PBEsol gives a Fe dopant on a Pd site in orthorhombic Sn2AgPdBa in Cmme, #67 (1 in 6) a density of states within about 0.4 eV of the Fermi level of 0.557 states/eV per atom, a spin polarisation near the Fermi level of -9.62 %, a net spin moment of the cell of 2.117 μB and a largest spin moment on one atom of 2.157 μB. r2SCAN+D3(BJ) predicts that the hexagonal MgS(10-10) surface in P63mc, #186 (6.9 Å film) has a theoretical smallest direct gap of 3.484 eV. HSE06+D3 predicts that monoclinic SnZr4Se10 in C2/m, #12 has a theoretical band gap of 0.91 eV. PBEsol+SOC gives an Ag dopant on a Ti site in ramsdellite TiO2 (1 in 8) a net spin moment of the cell of 0.996 μB, a largest spin moment on one atom of 0.333 μB and a largest orbital moment on one atom, in size of 0.041 μB. PBEsol gives orthorhombic Al4PtNiCo6Ir4 in Fmmm, #69 a density of states within about 0.4 eV of the Fermi level of 1.169 states/eV per atom, a spin polarisation near the Fermi level of -28.75 %, a shear modulus (Hill average) of 91.02 GPa, a Young's modulus (Hill average) of 240.1 GPa, a largest spin moment on one atom of 1.486 μB and an energy of mixing from Ir2Co3NiAl2 and Ir2Co3PtAl2 in the Pmmm structure of 5.849 meV/atom. HSE06 gives the rhombohedral Eu2PI(11-20) surface in R-3m, #166 (6.4 Å film) a net moment of 3.50 μB per atom. HSE12s+SOC gives the orthorhombic HfSr2S4(100) surface in Pbam, #55 (14.6 Å film) an ionization potential of 5.80 eV. r2SCAN predicts that a Re dopant on an In site in InAs (1 in 16) has a substitution energy of 3.09 eV. r2SCAN+D3(BJ)-ATM gives Hf4ZrSTe9 in Cm a density of states within about 0.4 eV of the Fermi level of 0.192 states/eV per atom. HSE06 gives a neutral S vacancy (site 3 of 3) in Na2Ga2GeS6 in Fdd2 (44-atom cell, from the pure elements) a defect formation energy of 1.75 eV. HSE06 predicts that the rhombohedral GaNiRh2Sc4(10-10) surface in R-3m, #166 (3.9 Å film) has a work function of 3.15 eV. PET-OMAD-S (machine-learned potential) predicts that a neutral W interstitial in YW4O12 in I4/mmm (34-atom cell, from the pure elements) has a defect formation energy of 4.18 eV. PET-OMat-S (machine-learned potential) gives tetragonal Co4Mn in I4/m, #87 an elastic constant C44 of 140.2 GPa, a Poisson's ratio (Hill average) of 0.134, a longitudinal speed of sound in a polycrystal of 4.950 km/s, a transverse speed of sound in a polycrystal of 3.217 km/s and an elastic Debye temperature of 472.3 K. WC predicts that the orthorhombic Sc2SiSe(010) surface in Cmcm, #63 (10.4 Å film) has a density of states within about 0.2 eV of the Fermi level of 0.480 states/eV per atom. r2SCAN+rVV10 predicts that a sheet of MnSeF in P3m1 (4 layers) has a density of states within about 0.2 eV of the Fermi level of 0.318 states/eV per atom, a spin polarisation near the Fermi level of 99.99 % and a largest spin moment on one atom of 4.009 μB. r2SCAN predicts that monoclinic CoZr2Si2 in C2/m, #12 has a volume of 15.9 Å³ per atom. r2SCAN predicts that a Sr dopant on a La site in hexagonal ordered Cs0.5Rb0.5LaO2 in P-6m2, #187 (1 in 8) has a substitution energy of 3.94 eV. r2SCAN+D3(BJ) predicts that a two-dimensional (2D) nanosheet of monoclinic Pt3Se4Te2 in Cm, #8 (1 layer) has an energy of formation of -0.30 eV per atom. rev-vdW-DF2 gives a N dopant on a C site (site 2 of 4) in orthorhombic TiTa2C3 in Pmmm, #47 (16.7% N) a density of states within about 0.4 eV of the Fermi level of 0.340 states/eV per atom. PET-MAD-S 1.6 (machine-learned potential) predicts that a Ta dopant on a Sc site in tetragonal Cu4Ni2Sc in I4/mmm, #139 (1 in 4) has a substitution energy of 1.86 eV. HSE06 predicts that a Cd dopant on a Sn site (next to 3 Cu and 3 Ni) in trigonal Sn4CuAuNi2 in P-3m1, #164 (1 in 16) has a density of states within about 0.4 eV of the Fermi level of 0.344 states/eV per atom. r2SCAN-L gives a neutral N interstitial in RhPt2Zn4 in I4/mmm (28-atom cell) a density of states within about 0.4 eV of the Fermi level of 0.304 states/eV per atom. r2SCAN+rVV10 predicts that Si substituting for Sb in FrNa2SbS4 in I-42m (1 in 4) has a net spin moment of the cell of 1 μB and a largest spin moment on one atom of 0.152 μB. r2SCAN gives a neutral Au antisite on the Al site in triclinic Al4Au8Y in P-1, #2 (26-atom cell, from the pure elements) a defect formation energy of 0.82 eV.